{"formula": "zirconium disilicide", "sg": "Cmcm", "case": "(101) cleavage, C49 (axis setting c < a < b)", "xc": "r²SCAN", "remark": "this method missed its lab check; may depend on the slab's thickness; leaves out plastic flow and lattice trapping", "Griffith mode-I fracture toughness (lowest over the crack front's directions) [MPa m^0.5]": 0.94, "Griffith mode-I fracture toughness (highest over the crack front's directions) [MPa m^0.5]": 0.95}
{"formula": "elemental magnesium", "sg": "P63/mmc", "case": "(11-20) cleavage", "xc": "r²SCAN", "remark": "this method missed its lab check; leaves out plastic flow and lattice trapping", "Griffith mode-I fracture toughness (lowest over the crack front's directions) [MPa m^0.5]": 0.311, "Griffith mode-I fracture toughness (highest over the crack front's directions) [MPa m^0.5]": 0.319}
{"formula": "silicon(IV) oxide", "sg": "P3121", "case": "(01-12) cleavage, low-quartz structure", "xc": "r²SCAN", "remark": "this method missed its lab check; a lower magnetic state may have been missed; may depend on the slab's thickness; the slab may have begun to change phase, so it may depend on the thickness; the clean faces are a reconstruction, which may need heat to form; the indices depend on the axes' setting, which may be turned 180° about c from the usual one; leaves out plastic flow and lattice trapping", "Griffith mode-I fracture toughness (lowest over the crack front's directions) [MPa m^0.5]": 0.51, "Griffith mode-I fracture toughness (highest over the crack front's directions) [MPa m^0.5]": 0.54}
{"formula": "boron monophosphide", "sg": "F-43m", "case": "(100) cleavage", "xc": "r²SCAN", "remark": "this method missed its lab check; may depend on the slab's thickness; leaves out plastic flow and lattice trapping", "Griffith mode-I fracture toughness (lowest over the crack front's directions) [MPa m^0.5]": 1.36, "Griffith mode-I fracture toughness (highest over the crack front's directions) [MPa m^0.5]": 1.37}